rev-vdW-DF2 run on SiF3CH3 adsorbed on Si/Ti-terminated Ti5Si3(0001) (remark: the program warned about an electronic state) finished: minimum adsorbate–surface Si–Ti distance = 2.66 Å, minimum adsorbate–surface F–Ti distance = 2.04 Å, C–H bond distance in the adsorbate = 1.10 Å, C–Si bond distance in the adsorbate = 1.87 Å, r_max(Si–F), adsorbate-internal bonds = 1.83 Å